{"formula": "CsCl-type CoGa(110) surface", "xc": "DFT-r2SCAN", "adsorption energy of whole H2O in r2SCAN [eV]": -0.33}
{"formula": "ordered Hg0.25Zn0.75Te", "sg": "Pmn2_1, No. 31", "xc": "DFT-r2SCAN", "bulk modulus [GPa]": 47}